DFT results

amorphous SiO₂ surface with F at an areal density of 4.1 atoms/nm², C atom (bonded to H and 2 C; one of 3 alike) of intact adsorbed pyridine, θ = 0.69 nm⁻² / r²SCAN+rVV10 (remark: one small patch, and a learned potential made the glass; the surface is metastable, as it has a lower form) / bonded C–H distance: 1.08 Å / C-C bond length (min): 1.38 Å / C-C bond length (max): 1.39 Å / height h above the top non-H atom of the adsorbate-free slab: 2.5 Å
N on O's site in amorphous In-Ga-Zn oxide (In:Ga:Zn = 2:3:1), at an O site originally bonded to Ga at 1.86 Å, Ga at 2.06 Å, In at 2.20 Å, In at 2.23 Å / r2SCAN meta-GGA (remark: a learned potential made the glass; not checked against measurements, and a related check on crystals missed; a single hole may be bound too weakly; one site in one model) / effective electron correlation energy (U): -0.37 eV